DFT results

* orthorhombic Al$_{3}$CuIr$_{4}$ in Pmmm: r2SCAN elastic Debye temperature θ$_{D}$ 408.7 K
* In7AlP8 in Amm2: PET-MAD-S 1.6 (machine-learned potential) elastic Debye temperature θ$_{D}$ 302.5 K
* orthorhombic Lu$_{2}$LaO$_{4}$ in Cmcm: PBEsol elastic Debye temperature θ$_{D}$ 401.6 K
* Ba7Al3O2 in Cmmm: PBEsol elastic Debye temperature θ$_{D}$ 182.7 K
* rhombohedral BaP$_{2}$HfO$_{6}$ in R-3: r2SCAN elastic Debye temperature θ$_{D}$ 373.9 K
* CrRh2Ge in I4/mmm: MACE-MPA-0 (machine-learned potential) elastic Debye temperature θ$_{D}$ 390.8 K
* cubic MnCrW$_{2}$ in Fm-3m, cell parameters taken from Nb$_{2}$CrMn: PBEsol elastic Debye temperature θ$_{D}$ 373.7 K
* tetragonal Al$_{2}$AgAsSe$_{2}$ in I-4m2: r2SCAN elastic Debye temperature θ$_{D}$ 264.0 K
* trigonal BAl$_{3}$SbAs$_{3}$ in P3m1: PBEsol elastic Debye temperature θ$_{D}$ 343.4 K
* orthorhombic Ta$_{3}$ZrBe$_{8}$ in Fmmm: PBEsol elastic Debye temperature θ$_{D}$ 583.2 K
* orthorhombic Al$_{2}$Ba$_{3}$Ge$_{2}$ in Immm: HISS elastic Debye temperature θ$_{D}$ 244.5 K
* tetragonal AgPt$_{2}$Sc in P4/mmm: r2SCAN elastic Debye temperature θ$_{D}$ 305.1 K
* monoclinic HgPbCaO$_{2}$Cl$_{2}$ in Cm: PBEsol elastic Debye temperature θ$_{D}$ 201.8 K
* monoclinic Nb$_{7}$Ta$_{2}$ in C2/m: PBEsol elastic Debye temperature θ$_{D}$ 249.9 K
* orthorhombic VTaNb$_{2}$Ge$_{2}$ in Immm, cell parameters taken from Zr$_{2}$TaVGe$_{2}$: r2SCAN elastic Debye temperature θ$_{D}$ 317.4 K
* trigonal IrKO$_{2}$ in P-3m1: GAM elastic Debye temperature θ$_{D}$ 339.1 K
* ZrPt3 in I4/mmm, on the lattice of ZrAl3: PBEsol elastic Debye temperature θ$_{D}$ 272.2 K
* seifertite (SiO2) in Pbcn: r2SCAN elastic Debye temperature θ$_{D}$ 1233 K [measured: SiO2 (amorphous): Debye temperature = 494 K (from elastic constants, calculated from average sound velocity)]
* triclinic GaIn$_{2}$Zn$_{2}$Ge in P-1, ordered, space group P-1, 67% unlike pairs: PET-OMAD-S (machine-learned potential) elastic Debye temperature θ$_{D}$ 167.6 K
* NiAs-type SnPt: PBEsol elastic Debye temperature θ$_{D}$ 236.1 K
* orthorhombic Mo$_{5}$Ti in Cmmm: PBEsol elastic Debye temperature θ$_{D}$ 457.6 K
* triclinic Nb$_{2}$ScO$_{6}$ in P-1: MACE-MPA-0 (machine-learned potential) elastic Debye temperature θ$_{D}$ 553.8 K
* orthorhombic Ni$_{5}$Ti in Cmmm: HSE06 elastic Debye temperature θ$_{D}$ 485.7 K
* trigonal SnCd$_{3}$Pb$_{2}$S$_{6}$ in P3m1: PBEsol elastic Debye temperature θ$_{D}$ 257.0 K